DFT results

α-Al2O3 (R-3c), Cl on O's site next to Cl on O's site, charge +1, spin 1/2, about C1 symmetry, nucleus: Cl with 3 Al at 2.13 to 2.31 Å, part of the defect, 2.79 Å from the atom with the most spin by PBEsol on HSE06 geometries (remark: this charge is never the stable one; the isotropic part lacks core polarization; in a test radical the isotropic part was over 25% off the all-electron value) => a_iso(³⁵Cl) 4.97 MHz, ³⁵Cl dipolar hyperfine constant T (A∥ = a_iso + 2T) 0.16 MHz
4H-carborundum, defect pair of a substitutional Cl impurity at the C site and a Si antisite on the C site, 4H polytype, charge +2, spin 1/2, on the hexagonal site of C and the quasi-cubic site of C, about Cs symmetry, nucleus: Cl with 4 Si at 2.23 to 2.54 Å, part of the defect, 2.54 Å from the atom with the most spin by r2SCAN on HSE06 geometries (remark: the isotropic part lacks core polarization; in a test radical the isotropic part was over 25% off the all-electron value) => a_iso(³⁵Cl) 64.0 MHz, ³⁵Cl dipolar hyperfine constant T (A∥ = a_iso + 2T) 1.44 MHz